First-principles data

MACE-MPA-0 (machine-learned potential) predicts that KRbSn2SO2 (space group C2/m, no. 12) has an enthalpy of formation of -1.26 eV per atom.

r²SCAN+rVV10 gives Mg2In4AlZnSn4 (space group I222) an enthalpy of formation of 0.01 eV per atom.

r²SCAN+SOC predicts that the Rh-Pt-Al compound RhPt8Al2 (space group C2/m, no. 12) (remark: doubtful: it includes the strain energy of another functional's geometry) has an enthalpy of formation of -0.46 eV per atom.

HSE06 predicts that YCoGe2 (yttrium cobalt germanide) (space group Cmcm, no. 63) (remark: doubtful: it includes the strain energy of another functional's geometry) has an enthalpy of formation of -0.56 eV per atom.

r²SCAN gives NbO-type WN an enthalpy of formation of -0.48 eV per atom. Measurements on WN (δ, WC-type, P-6m2) find a formation enthalpy of -24.5 kJ/mol, or -0.127 eV/atom (298 K).

WC predicts that RbTlO (rubidium thallium oxide) (space group C2/m, no. 12) (remark: doubtful: it includes the strain energy of another functional's geometry) has an enthalpy of formation of -1.04 eV per atom.

PBEsol gives SrIrCoO6 (strontium iridium cobalt oxide) (space group P312, no. 149) an enthalpy of formation of -1.39 eV per atom.

r²SCAN gives the Ca-Ag compound Ca2Ag (space group I4/mcm, no. 140) an enthalpy of formation of -0.22 eV per atom.